According to PBEsol + transition-state theory with r2SCAN vibrations, an Al vacancy (VAl) in Al (space group Fm-3m, cubic) (remark: the same calculation in r2SCAN missed its lab check on diffusion in compounds, but not in pure metals) has a lg D of the migrating defect, D in cm² s⁻¹, 300 °C of -6.9.

At the RPBE + transition-state theory with r2SCAN vibrations level, the Zr vacancy (VZr) in AlZr (space group Cmcm, orthorhombic) (remark: the same calculation in r2SCAN missed its lab check on diffusion in compounds; its lowest form is Al vacancy plus Al on Zr's site) shows a log10 Dd ∥ c (defect diffusivity in cm²/s, T = 300 °C) of -15.8.

According to RPBE + transition-state theory with r2SCAN vibrations, Si_ad on Ca-terminated CaSi(010) (CrB prototype) (ideal cut, lowest-energy termination) (remark: the same calculation in r2SCAN missed its lab check on pure metals' adatoms) has a log₁₀(D⊥ / cm² s⁻¹) of the defect at 300 °C, perpendicular to [001] of -14.4, a log10 [δ_sD_s (cm³/s)] across [001], 100 °C, stoichiometric compound of -33.1, a log10 [δ_sD_s (cm³/s)] across [001], 300 °C, stoichiometric compound of -24.7 and a log10 [δ_sD_s (cm³/s)] across [001], 400 °C, stoichiometric compound of -22.3.

At the PBEsol + transition-state theory with r2SCAN vibrations level, the Al adatom on the CsCl-type NiAl(110) surface with mixed Al/Ni termination (ideal cut) (remark: the same calculation in r2SCAN missed its lab check on pure metals' adatoms) shows a decimal logarithm of the defect diffusivity in cm²/s for surface migration along [001] at 300 °C of -5.2, a log10 of the mass-transfer surface diffusivity δs·Ds in cm^3/s along [001] at 100 °C, stoichiometric composition of -30.0, a log10 of the mass-transfer surface diffusivity δs·Ds in cm^3/s along [001] at 300 °C, stoichiometric composition of -22.6 and a log10 of the mass-transfer surface diffusivity δs·Ds in cm^3/s along [001] at 400 °C, stoichiometric composition of -20.6.

According to RPBE + transition-state theory with r2SCAN vibrations, the Si adatom on Si-terminated C54 TiSi2(111) (ideal cut, with a the shortest axis and c the longest) (remark: the same calculation in r2SCAN missed its lab check on pure metals' adatoms; another, rearranged cut of this plane is lower; the path runs obliquely to this direction) has a log₁₀(D⊥ / cm² s⁻¹) of the defect at 300 °C, perpendicular to [-110] of -7.2, a log10 [δ_sD_s (cm³/s)] across [-110], 100 °C, stoichiometric compound of -21.7, a log10 [δ_sD_s (cm³/s)] across [-110], 300 °C, stoichiometric compound of -17.5 and a log10 [δ_sD_s (cm³/s)] across [-110], 400 °C, stoichiometric compound of -16.4.

According to RPBE + transition-state theory with r2SCAN vibrations, a native Y interstitial (Y_i) in YAl3 (space group P63/mmc, hexagonal) (remark: the same calculation in r2SCAN missed its lab check on diffusion in compounds; a lower path may exist) has a log10 Dd ∥ c (defect diffusivity in cm²/s, T = 300 °C) of -14.4.

At the PBEsol + transition-state theory with r2SCAN vibrations level, Pd–vacancy pair on the Al sublattice in Al3Pd2 (space group P-3m1, trigonal) (remark: the same calculation in r2SCAN missed its lab check on diffusion in compounds; its lowest form is 2 × Al vacancy plus Pd interstitial; a lower path may exist) shows a log10 Dd ∥ c (defect diffusivity in cm²/s, T = 300 °C) of -11.2.

At the RPBE + transition-state theory with r2SCAN vibrations level, the Si vacancy on Pt-terminated I4/mmm Pt2Si(101) (ideal cut, lowest-energy termination) (remark: the same calculation in r2SCAN missed its lab check on pure metals' adatoms; a lower path may exist; this ideal face wouldn't be stable in equilibrium) shows a decimal logarithm of the defect diffusivity in cm²/s for surface migration along [010] at 300 °C of -17.7, a log10 of the mass-transfer surface diffusivity δs·Ds in cm^3/s along [010] at 100 °C, stoichiometric composition of -54.4, a log10 of the mass-transfer surface diffusivity δs·Ds in cm^3/s along [010] at 300 °C, stoichiometric composition of -38.0 and a log10 of the mass-transfer surface diffusivity δs·Ds in cm^3/s along [010] at 400 °C, stoichiometric composition of -33.4.